Computed values

compound	case	functional	remark	result
short-circuited TiN(111)/Pca2_1-HfO2(001)/TiN(111) heterostructure with each electrode terminated by its Ti plane	8 cation planes thick, rock-salt TiN strained to fit the film, abrupt single-domain model, polarization counted from cubic fluorite, with 1/2 O removed and 1/2 N added for each outermost cation at its top interface, polarized away from the top interface, at the interface that the polarization points away from	r²SCAN+rVV10	not checked against measurements	areal density of O(film)–Ti(electrode) contacts 11.5 per nm²; shortest distance from a film oxygen atom to an electrode titanium atom 2.07 Å; mean interfacial bond length between film O and electrode Ti 2.13 Å; areal density of N(film)–Ti(electrode) contacts 11.5 per nm²; shortest distance from a film nitrogen atom to an electrode titanium atom 2.09 Å; mean interfacial bond length between film N and electrode Ti 2.11 Å
short-circuited TiN(111)/Pca2_1-Hf0.5Zr0.5O2(001)/TiN(111) heterostructure with each electrode terminated by its Ti plane	8 cation planes thick, ordered alloy, rock-salt TiN strained to fit the film, abrupt single-domain model, polarization counted from cubic fluorite, with V in place of all the outermost cations and 1/2 O added for each outermost cation at its top interface, polarized away from the top interface, at the interface that the polarization points toward	r²SCAN+rVV10	not checked against measurements; some inner layers became distorted; the film reconstructed here	areal density of O(film)–Ti(electrode) contacts 22.7 per nm²; shortest distance from a film oxygen atom to an electrode titanium atom 2.08 Å; mean interfacial bond length between film O and electrode Ti 2.18 Å; areal density of Hf(film)–Ti(electrode) contacts 11.4 per nm²; shortest distance from a film hafnium atom to an electrode titanium atom 2.88 Å; mean interfacial bond length between film Hf and electrode Ti 3.21 Å